Simulation summary

Calculations on strontium hexaboride (SrB$_{6}$) (Pm$\bar{3}$m, cubic) with PET-OMAD-S (machine-learned potential) yield a shear modulus (VRH average) of 116.2 GPa, a Young's modulus (Voigt–Reuss–Hill average) of 269.5 GPa, an elastic stiffness constant C$_{11}$ of 388.1 GPa, an elastic stiffness constant C$_{12}$ of 3.86 GPa, an elastic stiffness constant C$_{44}$ of 81.98 GPa and a ν$_{VRH}$ of 0.160. With PET-OMAD-S (machine-learned potential), we obtain for BiSb$_{3}$Sc$_{4}$ (Pm$\bar{3}$m, cubic) a shear modulus (VRH average) of 36.05 GPa, a Young's modulus (Voigt–Reuss–Hill average) of 91.64 GPa, a maximum zone-centre vibrational frequency of the computational cell of 215.0 1/cm, a ΔH$_{mix}$ relative to ScSb (Fm$\bar{3}$m) and ScBi (Fm$\bar{3}$m) of 1.908 meV atom⁻¹, a ν$_{VRH}$ of 0.271 and a v$_{L}$ (polycrystal) of 4.268 km s⁻¹. With GGA-PBEsol, we obtain for BrCs$_{2}$I (P4/mmm, tetragonal) a shear modulus (VRH average) of 8.52 GPa, a Young's modulus (Voigt–Reuss–Hill average) of 21.25 GPa, a maximum zone-centre vibrational frequency of the computational cell of 83.58 1/cm, a ΔH$_{mix}$ relative to CsBr (Pm$\bar{3}$m) and CsI (Pm$\bar{3}$m) of 15.23 meV atom⁻¹, a ν$_{VRH}$ of 0.247 and a v$_{L}$ (polycrystal) of 2.342 km s⁻¹. With GGA-PBEsol, we obtain for Cd$_{3}$HgTe$_{4}$ (P$\bar{4}$3m, cubic) a shear modulus (VRH average) of 13.86 GPa, a Young's modulus (Voigt–Reuss–Hill average) of 37.42 GPa, a maximum zone-centre vibrational frequency of the computational cell of 147.6 1/cm, a ΔH$_{mix}$ relative to CdTe (F$\bar{4}$3m) and HgTe (F$\bar{4}$3m) of 3.370 meV atom⁻¹, a ν$_{VRH}$ of 0.350 and a v$_{L}$ (polycrystal) of 3.076 km s⁻¹.